* iridium (Fm-3m, #225), Sn randomly substituted for Ir, concentration of 2.9 per 100 host sites: DFT-PBEsol typical Sn–Sn nearest-neighbor distance 4.53 Å, typical separation of Sn from its nearest Ir neighbour 2.73 Å, typical Ir–Ir nearest-neighbor distance 2.69 Å